Relaxed structures from a DFT study of an O vacancy near the interface of Al2O3 on As-terminated In0.5Ga0.5As(001)

They can include metastable forms and reference structures, such as a clean host or a free molecule. Learned potentials proposed many of the starting structures, and made any amorphous part.

A reaction's end (Al58As56Ga24H6In24O80), relaxed in r2SCAN:
248
Lattice="11.849 0 0 0 11.7451 0 -0.5169 -0.4714 31.2563" pbc="T T T"
As 0.936 0.737 0.225
As 7.945 2.07 0.233
As 4.144 4.706 0.205
As 8.119 7.735 0.258
As 10.653 4.835 0.404
H 5.251 5.731 0.398
As 0.676 6.501 0.497
As 3.479 9.359 0.642
As 9.603 9.696 0.641
In 11.808 2.756 1.566
In 5.798 8.717 1.565
Ga 2.655 11.472 1.609
Ga 8.526 0.003 1.746
In 5.725 2.941 1.686
Ga 2.628 5.713 1.903
Ga 9.009 5.938 1.863
In 11.696 8.609 1.889
As 4.109 1.307 3.017
As 10.086 1.387 3.11
As 7.391 4.417 3.114
As 4.187 7.189 3.186
As 7.258 10.175 3.214
As 1.421 4.115 3.301
As 1.398 10.135 3.306
As 10.138 7.286 3.518
Ga 8.692 2.832 4.579
In 5.658 11.665 4.645
Ga 2.85 2.725 4.681
In 5.718 5.717 4.696
Ga 2.81 8.641 4.677
In 11.589 11.622 4.671
In 11.722 5.644 4.781
Ga 8.655 8.753 4.772
As 1.421 1.297 6.131
As 7.324 1.366 6.082
As 4.127 10.153 6.146
As 4.17 4.205 6.169
As 10.022 4.23 6.162
As 1.456 7.189 6.169
As 7.286 7.231 6.165
As 10.04 10.185 6.206
Ga 8.669 -0.083 7.603
In 11.674 2.779 7.603
Ga 2.794 5.705 7.603
Ga 8.671 5.754 7.603
In 11.667 8.66 7.619
Ga 2.759 11.588 7.626
In 5.765 2.773 7.651
In 5.716 8.704 7.651
As 4.139 1.306 9.1
As 10.056 1.336 9.071
As 1.405 4.277 9.068
As 7.325 4.297 9.1
As 4.127 7.179 9.073
As 10.039 7.207 9.083
As 1.405 10.131 9.103
As 7.331 10.189 9.087
Ga 2.774 2.812 10.523
Ga 8.716 2.824 10.521
In 11.618 5.709 10.546
Ga 2.763 8.623 10.543
In 5.75 -0.128 10.606
In 11.647 -0.13 10.551
In 5.695 5.738 10.582
Ga 8.687 8.712 10.553
As 1.376 1.398 11.982
As 7.356 1.415 12.021
As 10.065 4.215 12.047
As 1.355 7.176 12.005
As 7.3 7.232 12.005
As 4.173 10.056 11.988
As 10.066 10.168 12.043
As 4.114 4.24 12.058
Ga 2.787 -0.138 13.285
Ga 8.646 5.715 13.404
Ga 8.746 -0.016 13.477
Ga 2.662 5.675 13.478
In -0.196 8.665 13.509
In -0.177 2.799 13.599
In 5.783 2.845 13.565
In 5.744 8.645 13.591
As 4.122 1.252 14.795
As 1.424 10.279 14.794
As 4.004 7.112 14.923
As 9.958 7.145 14.868
As 7.395 10.281 14.888
As 10.105 1.355 15.135
As 1.374 4.257 15.142
As 7.306 4.424 15.059
Ga 2.853 8.877 16.23
Ga 8.762 8.782 16.302
In 5.608 -0.201 16.377
Ga 2.765 2.535 16.413
Ga 8.689 2.941 16.478
In 11.505 5.79 16.49
In -0.094 -0.195 16.589
In 5.508 5.721 16.584
As 0.764 8.006 17.437
As 6.575 7.966 17.521
H 8.409 0.325 17.726
As 2.085 0.613 17.804
As 7.305 1.365 17.768
As 4.531 3.523 17.77
As 10.64 9.493 17.877
As 4.652 9.589 17.857
As 9.942 4.52 18.25
H 1.156 7.757 18.88
Al 2.971 3.963 19.449
H 10.797 7.544 19.615
O 9.581 -0.206 19.749
O 1.377 4.69 19.772
O 6.812 5.833 19.804
Al -0.207 3.789 19.86
Al 6.881 7.835 19.924
O -0.028 2.006 20.041
Al 1.541 1.083 20.102
Al 8.545 5.626 20.083
H 11.167 7.076 20.077
Al 7.456 1.742 20.198
O 6.923 9.622 20.176
O 4.518 0.359 20.302
Al 10.369 1.08 20.53
O 9.11 2.372 20.545
O 8.632 7.431 20.503
Al 8.325 10.665 20.515
O 3.794 5.157 20.582
Al 5.625 10.833 20.628
Al 4.483 1.971 20.749
O 2.724 2.507 20.663
O 6.087 2.788 20.712
Al 5.445 5.735 20.888
O 7.125 0.167 20.97
Al 2.128 5.849 21.077
O 5.439 7.504 21.093
O 1.153 -0.108 21.3
O 2.64 7.53 21.427
O 11.049 4.017 21.556
Al 9.864 8.21 21.638
O 0.42 6.412 21.658
O -0.293 8.908 21.883
O 9.142 9.84 21.853
Al 9.278 3.454 21.998
Al 4.146 8.327 22.021
O 4.739 10.042 22.018
O 10.491 0.707 22.289
O 6.25 5.113 22.395
Al 1.099 7.876 22.429
Al 0.67 10.415 22.391
O 4.399 2.645 22.496
Al 6.161 3.313 22.467
O 1.97 4.743 22.515
O 7.79 2.569 22.654
Al 2.693 3.174 22.739
Al 0.176 5.002 22.654
Al 7.959 5.864 22.869
O 9.37 7.09 22.978
O 1.955 9.412 23.058
Al 9.753 10.816 23.204
O 1.21 2.405 23.307
Al 11.381 1.817 23.356
O 10.11 3.023 23.639
Al 4.806 10.975 23.583
O 5.9 0.745 23.742
O 4.12 7.721 23.724
O 11.424 10.734 23.837
O 8.486 -0.008 24.002
Al 7.495 1.454 23.999
O 3.54 0.508 24.117
O 1.252 7.309 24.123
O 7.121 7.055 24.183
O 6.094 3.157 24.311
O -0.393 5.17 24.341
Al 4.636 1.937 24.432
O 8.323 4.849 24.38
O 6.149 9.998 24.366
O 9.074 9.399 24.494
O 3.212 3.288 24.613
Al 8.845 7.672 24.598
Al 2.605 8.567 24.586
Al 5.43 7.188 24.769
Al 9.968 4.288 24.9
O 3.787 9.966 24.86
O -0.06 1.404 25.044
Al 7.739 10.411 24.951
Al 6.685 4.622 25.096
Al 1.517 2.388 25.216
O 5.129 5.485 25.257
Al 0.834 6.074 25.34
Al -0.126 -0.297 25.419
Al 3.032 -0.303 25.676
O 7.914 1.657 25.789
Al 3.617 4.609 25.799
O 1.368 10.73 25.943
O 2.494 5.894 25.95
O 9.591 6.946 25.958
Al 5.34 9.844 25.993
O 0.984 3.686 26.245
O 2.459 1.296 26.281
O 4.947 1.958 26.257
O 5.361 8.082 26.31
O 2.268 8.434 26.345
O 9.87 3.441 26.443
O 10.314 0.006 26.491
Al 9.543 1.648 26.594
O 7.137 10.243 26.59
Al 6.567 2.315 26.748
O 6.829 4.081 26.743
O 0.317 6.699 26.923
O 4.434 11.108 26.879
Al 10.599 7.534 27.248
O 11.162 9.231 27.273
O 3.528 3.846 27.444
Al 1.156 9.543 27.356
Al 3.511 2.026 27.532
Al 2.166 6.971 27.49
Al 1.115 3.648 27.983
Al 5.226 7.606 28.044
Al 10.635 10.801 28.003
Al 9.705 3.691 28.297
Al 6.77 4.83 28.34
O 3.855 6.514 28.254
Al 7.706 10.002 28.26
O 9.393 1.914 28.365
O 6.911 2.003 28.414
O 6.607 6.566 28.42
O 8.423 8.448 28.367
O 0.476 11.117 28.379
O 1.865 2.121 28.617
Al 4.763 11.208 28.645
O 11.363 4.092 28.685
O 1.7 5.278 28.706
O 1.783 8.429 28.678
O 9.061 11.096 28.735
O 8.477 4.893 28.756
O 10.351 6.742 28.839
O 4.717 9.144 28.777
O 4.464 1.326 28.898
Al 3.636 4.876 28.974
O 6.558 11.156 29.008
Al 8.452 6.843 29.096
Al 8.011 0.792 29.204
O 5.439 4.082 29.212
O 2.985 11.024 29.178
Al -0.073 5.722 29.349
Al 1.564 0.449 29.351
Al 3.076 9.263 29.589
Al 5.686 2.34 29.693
H 9.516 9.424 30.47

A reaction's end (Al58As56Ga24H6In24O80), relaxed in r2SCAN:
248
Lattice="11.849 0 0 0 11.7451 0 -0.5169 -0.4714 31.2563" pbc="T T T"
As 0.922 0.723 0.222
As 4.125 4.696 0.207
As 7.951 2.059 0.266
As 8.119 7.739 0.255
As 10.635 4.81 0.398
H 5.232 5.718 0.415
As 0.655 6.483 0.492
As 3.461 9.339 0.641
As 9.603 9.695 0.644
In 11.798 2.739 1.568
In 5.786 8.709 1.562
Ga 2.64 11.455 1.607
In 5.712 2.925 1.695
Ga 8.523 -0.009 1.759
Ga 2.611 5.699 1.903
Ga 8.999 5.924 1.854
In 11.689 8.593 1.887
As 4.097 1.287 3.014
As 10.084 1.37 3.116
As 7.381 4.406 3.111
As 4.178 7.172 3.18
As 7.251 10.157 3.213
As 1.411 4.099 3.298
As 1.389 10.117 3.306
As 10.129 7.268 3.511
Ga 8.686 2.818 4.574
In 5.652 11.65 4.641
Ga 2.843 2.708 4.677
In 5.709 5.702 4.693
Ga 2.805 8.623 4.673
In 11.584 11.603 4.675
In 11.714 5.629 4.776
Ga 8.648 8.733 4.77
As 1.42 1.277 6.127
As 7.321 1.347 6.073
As 4.123 10.133 6.137
As 4.166 4.184 6.163
As 10.019 4.211 6.153
As 1.452 7.168 6.161
As 7.281 7.21 6.161
As 10.035 10.161 6.203
Ga 8.665 -0.103 7.596
In 5.763 2.751 7.645
In 11.67 2.759 7.594
Ga 2.79 5.683 7.596
Ga 8.67 5.731 7.595
In 11.665 8.637 7.614
In 5.712 8.685 7.643
Ga 2.758 11.564 7.618
As 4.142 1.276 9.088
As 10.056 1.312 9.06
As 1.403 4.25 9.058
As 7.33 4.27 9.089
As 4.126 7.156 9.06
As 10.038 7.18 9.074
As 1.407 10.105 9.093
As 7.328 10.167 9.076
In 11.649 -0.156 10.537
Ga 2.774 2.778 10.506
Ga 8.718 2.796 10.514
In 11.618 5.683 10.538
Ga 2.764 8.596 10.535
Ga 8.685 8.687 10.537
In 5.749 -0.156 10.601
In 5.701 5.715 10.562
As 1.387 1.359 11.969
As 7.362 1.38 12.011
As 4.127 4.204 12.022
As 10.068 4.185 12.038
As 1.361 7.145 11.992
As 7.296 7.211 11.988
As 4.176 10.024 11.985
As 10.066 10.139 12.018
Ga 2.791 -0.174 13.289
Ga 2.685 5.632 13.441
Ga 8.642 5.693 13.382
Ga 8.755 -0.055 13.465
In 5.783 2.814 13.543
In -0.198 8.639 13.484
In -0.168 2.759 13.58
In 5.745 8.612 13.593
As 4.139 1.216 14.789
As 9.965 7.117 14.838
As 1.418 10.235 14.789
As 4.001 7.068 14.909
As 7.407 10.242 14.889
As 7.304 4.392 15.027
As 10.117 1.305 15.108
As 1.421 4.207 15.093
Ga 2.836 8.826 16.222
Ga 8.779 8.742 16.299
In 5.62 -0.237 16.378
Ga 2.773 2.481 16.409
Ga 8.722 2.921 16.423
In 11.555 5.74 16.395
In -0.097 -0.249 16.588
In 5.508 5.676 16.563
As 0.744 7.939 17.453
As 6.537 7.933 17.516
H 8.418 0.323 17.728
As 7.319 1.368 17.745
As 2.086 0.575 17.807
As 4.531 3.489 17.785
As 4.605 9.565 17.831
As 10.649 9.443 17.889
As 9.975 4.482 18.087
H 1.073 7.638 18.902
Al 2.99 4.02 19.451
O 9.606 -0.154 19.739
Al 8.907 6.11 19.677
O 1.399 4.738 19.788
Al -0.228 3.874 19.874
Al 6.916 7.972 19.91
O -0.024 2.077 19.979
O 7.134 5.975 19.988
Al 1.533 1.141 20.084
O 6.88 9.75 20.136
Al 7.479 1.806 20.167
O 8.747 7.871 20.201
O 4.536 0.431 20.301
Al 10.394 1.142 20.502
O 9.121 2.442 20.542
Al 8.338 10.723 20.496
O 3.884 5.213 20.551
H 10.182 6.007 20.638
Al 4.506 2.055 20.708
O 2.731 2.556 20.663
O 6.126 2.861 20.709
Al 5.649 10.941 20.683
Al 5.584 5.773 20.842
O 7.162 0.251 20.99
Al 2.186 5.896 21.082
O 5.498 7.546 21.078
O 1.093 -0.038 21.285
O 2.681 7.583 21.417
O 11.093 3.947 21.631
O 0.478 6.433 21.649
Al 9.854 8.285 21.564
O -0.294 8.928 21.827
H 8.73 4.847 21.917
O 9.142 9.929 21.863
Al 4.193 8.356 22.009
O 4.755 10.09 22.029
Al 9.353 3.301 22.113
O 10.464 0.842 22.289
O 6.294 5.133 22.397
Al 1.113 7.914 22.392
Al 0.65 10.45 22.356
O 4.428 2.68 22.486
Al 6.183 3.331 22.48
O 2.032 4.786 22.52
Al 0.22 5.027 22.647
O 7.803 2.567 22.698
Al 2.725 3.205 22.733
O 9.214 7.167 22.874
Al 7.888 5.896 22.966
O 1.938 9.465 23.039
Al 9.731 10.896 23.203
O 1.242 2.46 23.315
Al 11.426 1.869 23.376
Al 4.802 11.005 23.604
O 4.128 7.758 23.719
O 5.895 0.766 23.775
O 10.122 3.026 23.757
O 11.405 10.787 23.799
O 8.481 0.041 24.043
O 3.535 0.54 24.133
Al 7.476 1.49 24.057
O 1.253 7.367 24.102
O 7.094 7.089 24.231
O 6.105 3.175 24.331
O -0.382 5.213 24.332
O 8.309 4.888 24.449
O 6.149 10.023 24.379
Al 4.64 1.96 24.46
O 9.074 9.444 24.496
O 3.237 3.301 24.628
Al 8.829 7.728 24.566
Al 2.596 8.615 24.568
Al 5.402 7.205 24.797
O 3.786 9.995 24.862
O 0.004 1.404 25.035
Al 9.977 4.35 24.956
Al 7.736 10.444 24.964
Al 1.55 2.398 25.226
Al 6.677 4.625 25.156
O 5.123 5.499 25.279
Al 0.832 6.146 25.319
Al -0.125 -0.282 25.402
Al 3.031 -0.282 25.689
O 7.904 1.684 25.841
Al 3.605 4.625 25.816
O 2.481 5.912 25.94
O 9.628 6.978 25.89
O 1.365 10.737 25.926
Al 5.341 9.863 26.004
O 2.471 1.306 26.311
O 4.953 1.971 26.284
O 0.994 3.679 26.26
O 5.343 8.106 26.329
O 2.271 8.45 26.334
O 10.326 0.054 26.49
O 9.867 3.482 26.491
Al 9.539 1.687 26.624
O 7.136 10.26 26.601
Al 6.56 2.324 26.809
O 6.809 4.088 26.796
O 0.311 6.736 26.912
O 4.432 11.117 26.895
Al 10.585 7.565 27.229
O 11.156 9.262 27.256
Al 1.153 9.557 27.344
O 3.53 3.863 27.46
Al 2.163 6.988 27.485
Al 3.514 2.042 27.56
Al 1.114 3.658 27.994
Al 10.644 10.833 27.995
Al 5.218 7.626 28.061
O 3.85 6.53 28.256
O 8.441 8.453 28.339
Al 7.717 10.012 28.262
O 9.394 1.931 28.399
Al 9.705 3.709 28.351
Al 6.762 4.852 28.383
O 6.602 6.589 28.436
O 0.488 11.134 28.369
O 6.912 2.018 28.47
O 1.871 2.139 28.642
O 11.371 4.108 28.706
O 1.697 5.306 28.698
O 1.779 8.447 28.669
O 9.07 11.109 28.734
Al 4.766 11.214 28.662
O 8.471 4.919 28.783
O 10.352 6.756 28.818
O 4.713 9.161 28.798
O 4.47 1.336 28.92
Al 3.628 4.895 28.987
O 6.566 11.159 29.02
Al 8.457 6.861 29.103
Al 8.015 0.795 29.235
O 5.432 4.099 29.246
O 2.988 11.04 29.198
Al -0.066 5.749 29.338
Al 1.566 0.461 29.36
Al 3.065 9.276 29.596
Al 5.675 2.355 29.737
H 9.515 9.428 30.472

A reaction's end (Al58As56Ga24H6In24O80), relaxed in r2SCAN:
248
Lattice="11.849 0 0 0 11.7451 0 -0.5169 -0.4714 31.2563" pbc="T T T"
As 0.934 0.733 0.223
As 7.947 2.078 0.244
As 4.138 4.702 0.203
As 8.118 7.733 0.259
As 10.643 4.819 0.402
H 5.245 5.724 0.411
As 0.664 6.487 0.502
As 3.472 9.348 0.636
As 9.6 9.693 0.647
In 11.801 2.744 1.569
In 5.791 8.711 1.564
Ga 2.648 11.459 1.609
Ga 8.521 -0.003 1.75
In 5.718 2.93 1.689
Ga 2.62 5.699 1.905
Ga 9.002 5.925 1.861
In 11.688 8.596 1.894
As 4.103 1.291 3.018
As 10.082 1.374 3.115
As 7.383 4.405 3.118
As 4.18 7.177 3.185
As 7.253 10.163 3.215
As 1.415 4.101 3.303
As 1.392 10.121 3.308
As 10.13 7.269 3.52
Ga 8.685 2.816 4.582
In 5.651 11.649 4.647
Ga 2.842 2.707 4.682
In 5.707 5.702 4.698
Ga 2.803 8.623 4.68
In 11.581 11.603 4.675
In 11.714 5.627 4.782
Ga 8.646 8.735 4.774
As 1.416 1.276 6.133
As 7.319 1.344 6.084
As 4.122 10.133 6.148
As 4.162 4.185 6.169
As 10.018 4.21 6.164
As 1.449 7.167 6.172
As 7.278 7.211 6.168
As 10.032 10.163 6.209
Ga 8.66 -0.109 7.609
In 11.667 2.756 7.606
Ga 2.786 5.68 7.607
Ga 8.663 5.729 7.604
In 11.658 8.635 7.621
Ga 2.752 11.564 7.628
In 5.757 2.749 7.65
In 5.708 8.681 7.655
As 4.135 1.279 9.1
As 10.049 1.31 9.074
As 1.401 4.246 9.075
As 7.317 4.27 9.1
As 4.12 7.152 9.075
As 10.032 7.178 9.085
As 1.398 10.104 9.102
As 7.324 10.16 9.095
Ga 2.771 2.777 10.53
Ga 8.704 2.794 10.522
In 11.61 5.679 10.549
Ga 2.753 8.593 10.544
In 5.739 -0.158 10.611
In 5.688 5.708 10.583
Ga 8.678 8.675 10.558
In 11.639 11.584 10.55
As 1.377 1.353 11.985
As 7.35 1.381 12.024
As 10.054 4.183 12.046
As 1.349 7.144 12.007
As 7.291 7.193 12.014
As 4.161 10.024 11.992
As 10.064 10.129 12.039
As 4.114 4.208 12.062
Ga 2.775 -0.185 13.307
Ga 8.637 5.673 13.416
Ga 8.739 -0.064 13.469
Ga 2.66 5.642 13.476
In -0.203 8.628 13.515
In -0.18 2.763 13.581
In 5.778 2.808 13.573
In 5.731 8.612 13.591
As 4.107 1.219 14.8
As 1.411 10.226 14.827
As 3.983 7.094 14.929
As 9.947 7.116 14.872
As 7.386 10.241 14.886
As 10.131 1.286 15.11
As 1.358 4.227 15.123
As 7.314 4.371 15.079
Ga 8.748 8.744 16.314
Ga 2.835 8.838 16.283
In 5.596 -0.24 16.372
Ga 2.709 2.488 16.4
Ga 8.721 2.846 16.449
In 11.516 5.774 16.476
In 5.492 5.698 16.562
In -0.116 11.48 16.623
As 6.568 7.935 17.536
As 0.728 7.962 17.512
H 8.403 0.173 17.702
As 4.473 3.503 17.728
As 2.07 0.575 17.809
As 7.353 1.261 17.757
As 10.603 9.441 17.926
As 4.652 9.563 17.877
As 9.999 4.517 18.249
H 6.769 3.921 18.521
H 7.508 4.019 18.47
H 1.041 7.661 18.965
Al 3.003 3.99 19.456
O 9.619 -0.176 19.757
O 1.411 4.715 19.77
Al -0.172 3.819 19.867
O 6.914 5.946 19.92
Al 6.952 7.861 19.935
O -0.004 2.036 20.045
Al 1.556 1.104 20.101
Al 8.663 5.69 20.1
Al 7.475 1.751 20.182
O 6.969 9.64 20.181
O 4.548 0.37 20.298
O 8.821 7.495 20.427
Al 10.389 1.121 20.534
O 9.119 2.403 20.543
Al 8.364 10.693 20.518
O 3.834 5.197 20.572
Al 5.659 10.851 20.639
O 2.746 2.528 20.653
O 6.102 2.791 20.71
Al 4.498 1.979 20.755
Al 5.476 5.796 20.918
O 7.155 0.185 20.978
Al 2.14 5.888 21.051
O 5.465 7.56 21.112
O 1.171 -0.071 21.313
O 2.657 7.561 21.416
O 11.076 4.031 21.563
O 0.407 6.457 21.607
Al 9.894 8.265 21.668
O -0.272 8.944 21.857
O 9.159 9.885 21.877
Al 9.293 3.481 22.002
Al 4.156 8.366 22.024
O 4.758 10.076 22.024
O 10.505 0.748 22.296
O 6.263 5.131 22.412
Al 1.112 7.905 22.401
Al 0.683 10.448 22.392
O 4.407 2.677 22.495
Al 6.173 3.332 22.464
O 1.979 4.794 22.5
Al 0.182 5.061 22.636
O 7.805 2.602 22.66
Al 2.705 3.225 22.74
Al 7.972 5.88 22.886
O 9.353 7.138 22.983
O 1.968 9.439 23.047
Al 9.762 10.874 23.214
O 1.229 2.449 23.305
Al 11.4 1.865 23.352
O 10.119 3.054 23.646
Al 4.817 11.008 23.587
O 5.909 0.779 23.739
O 4.125 7.748 23.723
O 11.432 10.755 23.837
O 8.494 0.034 24.017
Al 7.499 1.496 24.009
O 3.55 0.538 24.12
O 1.257 7.333 24.097
O 7.12 7.075 24.198
O 6.107 3.18 24.315
O -0.388 5.209 24.329
Al 4.644 1.968 24.434
O 8.332 4.876 24.395
O 6.157 10.035 24.374
O 9.077 9.434 24.512
O 3.224 3.322 24.612
Al 8.836 7.71 24.611
Al 2.61 8.594 24.576
Al 5.428 7.211 24.775
Al 9.98 4.318 24.905
O 3.793 9.994 24.858
O -0.038 1.428 25.031
Al 7.746 10.45 24.961
Al 6.689 4.65 25.1
Al 1.529 2.416 25.212
O 5.131 5.509 25.262
Al 0.838 6.113 25.328
Al -0.116 -0.265 25.416
Al 3.038 -0.275 25.676
O 7.915 1.686 25.802
Al 3.619 4.637 25.804
O 2.496 5.922 25.943
O 1.375 10.758 25.941
O 9.59 6.975 25.962
Al 5.344 9.871 25.996
O 0.989 3.709 26.244
O 2.466 1.325 26.281
O 4.951 1.986 26.26
O 5.36 8.11 26.312
O 2.264 8.457 26.333
O 9.879 3.468 26.448
O 10.327 0.043 26.491
Al 9.544 1.678 26.601
O 7.139 10.27 26.599
O 6.829 4.108 26.748
Al 6.569 2.344 26.759
O 0.319 6.729 26.913
O 4.437 11.134 26.883
Al 10.603 7.561 27.248
O 11.164 9.259 27.271
Al 1.159 9.568 27.349
O 3.527 3.872 27.448
Al 3.514 2.051 27.536
Al 2.167 6.996 27.484
Al 1.12 3.672 27.981
Al 5.229 7.631 28.045
Al 10.642 10.83 28.002
Al 9.71 3.717 28.305
Al 6.773 4.857 28.344
O 3.857 6.539 28.251
Al 7.711 10.027 28.266
O 9.394 1.941 28.372
O 6.913 2.033 28.425
O 6.611 6.593 28.42
O 8.427 8.473 28.376
O 0.484 11.142 28.375
O 1.868 2.145 28.62
Al 4.768 11.232 28.649
O 11.37 4.116 28.687
O 1.702 5.309 28.702
O 1.789 8.456 28.669
O 9.067 11.123 28.734
O 8.481 4.921 28.758
O 10.359 6.766 28.839
O 4.721 9.169 28.78
O 4.468 1.352 28.901
Al 3.639 4.902 28.976
O 6.562 11.181 29.014
Al 8.457 6.866 29.097
Al 8.014 0.817 29.21
O 5.441 4.111 29.217
O 2.993 11.049 29.189
Al 1.569 0.471 29.354
Al -0.067 5.744 29.35
Al 3.079 9.285 29.589
Al 5.684 2.367 29.702
H 9.514 9.425 30.476

A reaction's end (Al58As56Ga24H6In24O80), relaxed in r2SCAN:
248
Lattice="11.849 0 0 0 11.7451 0 -0.5169 -0.4714 31.2563" pbc="T T T"
As 0.928 0.74 0.236
As 4.112 4.703 0.219
As 7.933 2.055 0.268
As 8.114 7.732 0.267
As 10.654 4.845 0.412
H 5.222 5.726 0.4
As 0.677 6.51 0.508
As 9.598 9.694 0.645
As 3.463 9.351 0.657
In 11.802 2.76 1.572
In 5.793 8.715 1.564
Ga 2.648 11.471 1.617
In 5.71 2.947 1.701
Ga 8.52 -0.004 1.758
Ga 2.62 5.715 1.922
Ga 9.006 5.941 1.87
In 11.692 8.617 1.895
As 4.105 1.305 3.023
As 10.085 1.385 3.113
As 7.389 4.419 3.117
As 4.189 7.19 3.191
As 7.253 10.169 3.217
As 1.416 4.114 3.309
As 1.395 10.137 3.315
As 10.139 7.288 3.522
Ga 8.694 2.833 4.577
In 5.663 11.669 4.646
Ga 2.853 2.726 4.684
In 5.723 5.723 4.701
Ga 2.815 8.644 4.679
In 11.592 11.628 4.677
In 11.725 5.649 4.784
Ga 8.658 8.756 4.774
As 1.429 1.298 6.132
As 7.332 1.367 6.08
As 4.135 10.156 6.143
As 4.178 4.205 6.167
As 10.028 4.231 6.156
As 1.464 7.188 6.168
As 7.295 7.234 6.167
As 10.046 10.185 6.207
Ga 8.68 -0.079 7.601
In 5.778 2.777 7.648
In 11.686 2.787 7.597
Ga 2.806 5.707 7.6
Ga 8.686 5.757 7.597
In 5.729 8.712 7.646
In 11.679 8.663 7.615
Ga 2.773 11.591 7.622
As 4.157 1.306 9.093
As 10.073 1.341 9.062
As 1.421 4.275 9.064
As 7.346 4.3 9.089
As 4.144 7.184 9.062
As 10.056 7.207 9.077
As 1.424 10.132 9.093
As 7.345 10.193 9.083
In 11.672 -0.123 10.533
Ga 2.796 2.81 10.515
Ga 8.737 2.83 10.509
In 11.64 5.713 10.54
Ga 2.786 8.628 10.533
Ga 8.708 8.716 10.541
In 5.767 -0.123 10.603
In 5.724 5.749 10.563
As 1.409 1.385 11.974
As 7.383 1.42 12.006
As 4.152 4.245 12.029
As 10.09 4.214 12.037
As 1.386 7.18 11.99
As 7.32 7.242 11.992
As 4.194 10.058 11.986
As 10.095 10.174 12.017
Ga 2.814 -0.144 13.298
Ga 8.783 -0.01 13.45
Ga 2.714 5.682 13.446
Ga 8.672 5.724 13.383
In 5.811 2.855 13.544
In -0.163 8.679 13.482
In -0.144 2.791 13.577
In 5.776 8.659 13.588
As 4.166 1.255 14.785
As 9.994 7.164 14.828
As 1.449 10.264 14.811
As 4.031 7.13 14.914
As 7.445 10.292 14.871
As 7.336 4.432 15.035
As 10.15 1.332 15.111
As 1.447 4.246 15.078
Ga 8.824 8.8 16.286
Ga 2.88 8.873 16.26
In 5.674 -0.175 16.364
Ga 2.814 2.541 16.4
Ga 8.74 2.936 16.415
In -0.245 5.801 16.367
In -0.076 -0.228 16.61
In 5.544 5.747 16.562
As 0.791 7.969 17.47
As 6.63 8.008 17.482
H 8.462 0.358 17.751
As 2.118 0.621 17.785
As 7.357 1.4 17.761
As 4.567 3.55 17.758
As 10.675 9.45 17.917
As 4.701 9.627 17.851
As 10.066 4.507 18.061
H 1.103 7.635 18.915
Al 3.007 3.966 19.446
Al 8.56 5.69 19.646
O 9.65 -0.291 19.744
O 1.402 4.679 19.748
O 6.801 5.93 19.692
Al -0.188 3.772 19.815
Al 6.902 7.847 19.895
O -0.002 1.99 20.016
Al 1.573 1.077 20.087
Al 7.478 1.755 20.196
O 6.953 9.607 20.193
O 4.519 0.357 20.343
O 8.77 7.362 20.402
Al 10.432 1.004 20.523
Al 8.348 10.663 20.516
O 9.161 2.248 20.569
O 3.824 5.16 20.593
Al 5.637 10.825 20.623
O 2.742 2.508 20.653
O 6.095 2.792 20.715
H 8.532 4.443 20.65
Al 4.495 1.973 20.777
Al 5.491 5.753 20.845
O 7.14 0.166 20.932
Al 2.116 5.851 21.051
O 5.46 7.513 21.089
O 1.15 -0.123 21.267
O 2.64 7.524 21.42
O 11.037 4.019 21.49
O 0.378 6.43 21.593
Al 9.84 8.21 21.644
O -0.317 8.905 21.838
O 9.114 9.835 21.88
Al 9.309 3.42 21.954
Al 4.153 8.315 22.021
O 4.75 10.031 22.019
O 10.543 0.648 22.29
O 6.387 5.15 22.332
Al 1.08 7.877 22.389
Al 0.636 10.417 22.371
O 4.398 2.702 22.498
Al 6.175 3.357 22.459
O 1.927 4.758 22.494
H 9.088 4.974 22.466
O 7.797 2.629 22.648
Al 0.123 5.027 22.608
Al 2.678 3.204 22.737
O 9.263 7.201 23.02
O 1.927 9.413 23.037
Al 7.928 5.914 23.1
Al 9.732 10.818 23.227
O 1.213 2.402 23.295
Al 11.394 1.789 23.354
O 10.114 2.976 23.628
Al 4.796 10.99 23.571
O 5.891 0.78 23.698
O 4.106 7.715 23.729
O 11.409 10.686 23.85
O 8.478 0.057 23.984
Al 7.475 1.511 23.99
O 3.537 0.515 24.114
O 1.223 7.306 24.089
O 6.088 3.173 24.308
O 11.41 5.174 24.313
O 7.082 7.123 24.26
Al 4.627 1.949 24.421
O 6.137 10.059 24.388
O 9.051 9.5 24.542
O 3.199 3.294 24.613
O 8.257 4.885 24.599
Al 2.573 8.574 24.567
Al 8.802 7.789 24.656
Al 5.388 7.186 24.812
O 3.768 9.967 24.848
Al 9.934 4.248 24.876
O -0.038 1.366 25.028
Al 7.713 10.515 24.98
Al 1.507 2.374 25.208
Al 6.637 4.573 25.219
O 5.106 5.478 25.291
Al 0.796 6.083 25.311
Al -0.141 -0.322 25.42
Al 3.019 -0.303 25.673
O 7.867 1.64 25.813
Al 3.577 4.603 25.813
O 2.456 5.888 25.934
O 9.562 7.04 25.981
Al 5.319 9.853 25.997
O 1.359 10.725 25.95
O 0.966 3.667 26.239
O 2.446 1.291 26.281
O 4.924 1.935 26.25
O 5.327 8.096 26.336
O 2.24 8.426 26.329
O 9.861 3.409 26.436
O 10.297 0.01 26.494
Al 9.504 1.633 26.609
O 7.112 10.271 26.613
Al 6.526 2.252 26.81
O 6.746 4.014 26.839
O 0.292 6.697 26.905
O 4.404 11.095 26.894
Al 10.596 7.546 27.263
O 11.152 9.242 27.288
Al 1.145 9.545 27.357
Al 3.484 2.017 27.538
O 3.514 3.837 27.452
Al 2.134 6.965 27.475
Al 1.08 3.636 27.977
Al 10.619 10.809 28.013
Al 5.196 7.598 28.065
Al 9.677 3.682 28.288
O 3.822 6.502 28.251
Al 7.677 10 28.279
O 9.354 1.91 28.376
Al 6.733 4.81 28.407
O 6.571 6.547 28.445
O 8.377 8.443 28.392
O 0.459 11.126 28.384
O 6.874 1.958 28.47
O 1.841 2.118 28.618
O 11.332 4.082 28.683
O 1.667 5.264 28.704
O 1.763 8.422 28.671
O 9.041 11.091 28.746
Al 4.734 11.185 28.663
O 8.455 4.886 28.765
O 10.334 6.739 28.845
O 4.686 9.133 28.802
O 4.43 1.312 28.906
Al 3.594 4.867 28.986
O 6.528 11.134 29.045
Al 8.431 6.836 29.102
Al 7.993 0.773 29.247
O 2.958 11.011 29.195
O 5.402 4.059 29.267
Al 1.547 0.448 29.36
Al -0.104 5.703 29.369
Al 3.043 9.25 29.603
Al 5.641 2.313 29.737
H 9.511 9.419 30.474
